DFT results

According to r2SCAN+rVV10, monoclinic C20H10Br2O5 (Cc, monoclinic) has a mean Bader atomic volume of carbon of 10.3 Å3, a mean Bader atomic volume of hydrogen of 6.2 Å3, a mean Bader atomic volume of oxygen of 14.9 Å3 and a mean Bader atomic volume of bromine of 35.4 Å3. According to r2SCAN+U, Sr2MnSbO6 (I4/m) has a mean Bader atomic volume of strontium of 15.7 Å3, a mean Bader atomic volume of manganese of 7.8 Å3, a mean Bader atomic volume of antimony of 8.6 Å3 and a mean Bader atomic volume of oxygen of 12.8 Å3. According to r2SCAN+rVV10, K2SrSnCl6 (R3) has a mean Bader atomic volume of potassium of 21.7 Å3, a mean Bader atomic volume of strontium of 18.9 Å3, a mean Bader atomic volume of tin of 22.7 Å3 and a mean Bader atomic volume of chlorine of 36.9 Å3. At the DFT-r2SCAN level, ZnSeO3 (Pbca) shows a mean Bader atomic volume of zinc of 10.2 Å3, a mean Bader atomic volume of selenium of 15.0 Å3 and a mean Bader atomic volume of oxygen of 14.1 Å3. At the DFT-r2SCAN level, tetragonal Zr2MoIn (P4/mmm, tetragonal) shows a mean Bader atomic volume of zirconium of 16.1 Å3, a mean Bader atomic volume of molybdenum of 23.6 Å3 and a mean Bader atomic volume of indium of 26.0 Å3. At the r2SCAN+U level, MnGaF5·2H2O (Imma) shows a mean Bader atomic volume of manganese of 10.1 Å3, a mean Bader atomic volume of gallium of 6.4 Å3, a mean Bader atomic volume of oxygen of 18.0 Å3, a mean Bader atomic volume of hydrogen of 1.8 Å3 and a mean Bader atomic volume of fluorine of 14.2 Å3. According to DFT-r2SCAN, tetragonal LaNi2RuB (P4/mmm, tetragonal) has a mean Bader atomic volume of lanthanum of 18.4 Å3, a mean Bader atomic volume of nickel of 13.2 Å3, a mean Bader atomic volume of ruthenium of 17.3 Å3 and a mean Bader atomic volume of boron of 8.5 Å3. At the DFT-r2SCAN level, Cr3Ir5 (I4/mmm) shows a mean Bader atomic volume of chromium of 9.3 Å3 and a mean Bader atomic volume of iridium of 16.4 Å3.